Simulation summary

h-boron nitride, complex formed by a silicon atom occupying a boron lattice site and a silicon atom occupying a boron lattice site, at the measured lattice, charge +1, spin 1/2, about C1 symmetry, nucleus: B with 3 N at 1.43 to 1.46 Å, 2.63 Å from the atom with the most spin by PBEsol on HSE06 geometries -> isotropic ¹¹B hyperfine coupling a -1.32 MHz, axial ¹¹B hyperfine coupling b (A∥ = a + 2b) 0.53 MHz, quadrupole coupling eQVzz/h of ¹¹B 3.40 MHz, net spin on the atom (in its Voronoi cell) 0.007 electrons